PET-OMat-S (machine-learned potential) gives In4Co4BiSb3 (space group P-43m) (remark: without LO-TO splitting) a highest Γ-point phonon frequency of 185 cm-1.

rev-vdW-DF2 gives A15 V₃Ir (space group Pm3̄n) (applied [001]–[110] shear of +2.25%) a computed VBM–CBM gap of 0.00 eV. In the lab, unstrained V3Ir (A15, Pm-3n) shows a band gap of 0 eV (a metal, no gap).

DFT (r2SCAN) predicts that FeCo₂Ir₆ intermetallic (space group P3̄1m) (remark: not the ground state) has a computed VBM–CBM gap of 0.00 eV.

DFT-PBEsol gives ordered K₀.₅Li₀.₅BeAs (space group P3̄m1) (fixed KLiBe₂P₂ cell) a computed min. direct gap of 1.449 eV.